Simulation summary

We ran r2SCAN+D3(BJ) on monoclinic TiClBr3 [Cc] and found that its average distance from the Ti site to its 6 nearest neighbors is 2.503 Å. When monoclinic TiWS2Se2 [Cm] is calculated with r2SCAN+rVV10, the average distance from the Ti site to its 6 nearest neighbors is 2.496 Å. We ran r2SCAN+rVV10 on TiPtS2Se2 [C2/m] and found that its average distance from the Ti site to its 6 nearest neighbors is 2.512 Å. We ran rVV10 on monoclinic ordered WTiTe2.5Se1.5 [Pm] and found that its average distance from the Ti site to its 6 nearest neighbors is 2.705 Å. When monoclinic Ti2N2O [C2/m] is calculated with HSE06 hybrid DFT, the average distance from the Ti site to its 6 nearest neighbors is 2.034 Å. We ran r2SCAN meta-GGA on monoclinic titanium dioxide [C2/m] and found that its average distance from the Ti site to its 6 nearest neighbors is 1.956 Å. When monoclinic PTO [C2/m] is calculated with HSE06 hybrid DFT, the average distance from the Ti site to its 6 nearest neighbors is 1.976 Å. When monoclinic Ta2Ti2CN3 [Pm] is calculated with r2SCAN meta-GGA, the average distance from the Ti site to its 6 nearest neighbors is 2.204 Å.